DFT results

Q: What does rev-vdW-DF2 give for Zr3S3Se2Te (Cm)?
A: The density of states within about 0.2 eV of the Fermi level is 0.155 states/eV per atom.